hybrid DFT (HSE06) run on cubic tantalum carbide, +0.8% [110] uniaxial strain finished: theoretical electronic band gap = 0.00 eV
DFT (LDA) run on trigonal FeCo₉Pt₂ intermetallic in P3m1 (remark: doubtful: it includes the strain energy of another functional's geometry) finished: ΔH_f = 0.09 eV/atom
DFT (LDA) run on GaAlAsBi in Pmn21 finished: density of states within about 0.2 eV of the Fermi energy = 0.035 states/eV per atom
DFT-PBEsol run on monoclinic magnesium nickel platinum sulfide Mg₄NiPtS₈ in C2/m finished: atomic volume = 19.1 A^3/atom